DFT results

formula, symmetry, system, functional, result, experiment
α-MoCs2O4, -, -, r²SCAN, net magnetization 0.00 μB/atom, -
Zn2Pd6SiP, "P4mm, #99", -, GGA-PBEsol, net magnetization 0.00 μB/atom, -
ordered K0.75Li0.25I, "R3m, #160", -, r2SCAN+rVV10, lowest optical phonon frequency at Γ 26 cm^-1; maximum zone-center phonon frequency with LO-TO splitting 302 cm^-1; mean infrared-active phonon frequency 86 cm^-1, -
wolframite-type NbScO4, -, -, GGA-PBEsol, low-frequency dielectric constant 26.7, -
Bi2Pb5Hg, "Pmmm, #47", -, GGA-PBEsol, "direction-averaged CLTE (PBEsol, full QHA, T = 300 K) 39.7 10⁻⁶/K; fraction of the positive contribution to thermal expansion canceled by modes with negative Grüneisen parameters at 300 K (PBEsol) 0.0 %", -
NiLiO2, "P2_1/c, #14", -, r²SCAN, density 4.86 g/cm³; decomposition energy (negative if stable) 0 meV/atom; cohesive energy 4.53 eV per atom, "NiLiO2 (rhombohedral CsCl2I type, R-3m): density = 4.81 g/cm³"
Ta2Nb, P-3m1, -, r²SCAN, density 13.95 g/cm³; decomposition energy (negative if stable) 0 meV/atom; cohesive energy 7.46 eV per atom; D(EF) 1.19 per eV per atom, -
SnN2H6Br2, "Imm2, #44", -, r2SCAN+rVV10, E_f -0.54 eV per atom, -
RhYC2, "Amm2, #38", -, r²SCAN, E_f -0.43 eV per atom, -
SrSiN2, "P2_1/c, #14", -, r²SCAN, E_f -1.39 eV per atom, -
BaRbSb, "P6_3/mmc, #194", -, r2SCAN+rVV10, atomic volume 39.6 Å^3/atom, -
Mg2SrAs2, "P-3m1, #164", -, r2SCAN+rVV10, density 3.83 g/cm³; decomposition energy (negative if stable) -130 meV/atom; cohesive energy 3.50 eV per atom, -
Sn2Hg3Cs2S8, "P-1, #2", -, "r2SCAN+rVV10, averaged at 300 K", ⟨mh*⟩ 1.62 mₑ, -
Pt4Mg2Si, "I4/mmm, #139", compare: mixture, BEEF-vdW, DFT formation energy E_form (BEEF-vdW) -0.727 eV per atom; Bayesian error estimate for the energy of formation (BEEF-vdW) 0.074 eV per atom; ensemble uncertainty of the reaction energy for formation from the competing phases 10 meV/atom; fraction of ensemble samples in which its formation from the competing phases is energetically favourable 0.0 %, -
AlInSiS4, "I222, #23", -, "r2SCAN with independent particles and HSE06's gap, at long wavelengths", static birefringence Δn (IPA) 0.019; index of refraction n(λ → ∞) at the independent-particle level 2.25, -
Y2MoRuB4, Pmn21, -, GGA-PBE, density 6.75 g/cm³; decomposition energy (negative if stable) 50 meV/atom; cohesive energy 6.34 eV per atom; D(EF) 0.22 per eV per atom, -